compound; symmetry; system; functional; remark; top optical phonon [cm-1]
Ba2ZnGe; Fm-3m; -; DFT-PBEsol; without LO-TO splitting; 111
Bi1 La1 Ni1; F-43m; +2.4% shear deformation between [001] and [110]; DFT (r2SCAN); without LO-TO splitting; 139
D03 Fe3Ga; Fm-3m; -; DFT (LDA); without LO-TO splitting; 286
Al1 As1 In3 Sb3; P3m1; lattice fixed to that of Ga3AlAsSb3; PET-OMAD-S (machine-learned potential); without LO-TO splitting; 362
C2 Ta1 V2; R-3m; lattice fixed to that of HfV2C2; MACE-MPA-0 (machine-learned potential); without LO-TO splitting; 521
stannic selenide; R-3m; -; rVV10; without LO-TO splitting; 223
Ir3 Li1 Ti2; P4/mmm; -; SevenNet-l3i5 (machine-learned potential); without LO-TO splitting; 559
Cu2 Ge1 S1 Te3 Zn1; Cm; uniaxial [010] strain of +3.6%; DFT (r2SCAN); without LO-TO splitting; 300
ordered MgSe0.5Te0.5; R-3m; uniaxial [1-100] strain of -0.5%; hybrid DFT (HSE06); without LO-TO splitting; 309
Al1 Cu1 Zn2; Cmmm; -; PET-OMat-S (machine-learned potential); without LO-TO splitting; 284
Pt1 S1 Se7 Zr3; P3m1; -; rVV10; without LO-TO splitting; 295
Ag2 Hf1 P2; P-3m1; -; HSE03; without LO-TO splitting; 299